## ScAuAl [P-62c], -1.6% biaxial strain in the (10-10) plane
HSE06 results
computed energy gap: 0.00 eV

## C2N2Te3 [Pnma]
DD-RSH-CAM results
computed energy gap: 2.97 eV

## Zr3Rh2Ga4 [P-6], P = 16 GPa
r2SCAN results
computed energy gap: 0.00 eV

## SnPt3S4Se4 [P3m1], P = 2 GPa
r2SCAN+D3(BJ) results
computed energy gap: 0.00 eV

## C6F6 [P21/c]
rev-vdW-DF2 results
remark: doubtful: the pseudopotential, basis or grid may have caused an error
computed energy gap: 4.20 eV
measured: C6F6 (fluorographene): optical gap 3.1 eV (fluorinated graphene paper, approximate, optical transmission)

## ZrCoSi [Pnma], +2.4% (010) biaxial strain, out-of-plane dimension fixed
r2SCAN+rVV10 results
computed energy gap: 0.00 eV

## TiMn2Te6 [C2/m], +3% shear strain between [010] and [001]
HSE06 results
computed energy gap: 0.00 eV

## MnFePtPd [Imm2]
MS-PBEl results
computed energy gap: 0.00 eV

## MoCo3Pt4 [I4/mmm]
LAK results
computed energy gap: 0.00 eV

## C3H6N10O3 [P1], P = 8 GPa
r2SCAN+rVV10 results
computed energy gap: 1.17 eV

## La2Cu2PbSn [P-6m2]
r2SCAN+D3(BJ) results
computed energy gap: 0.00 eV

## LuWN3 [C2/m]
HSE06 results
computed energy gap: 1.35 eV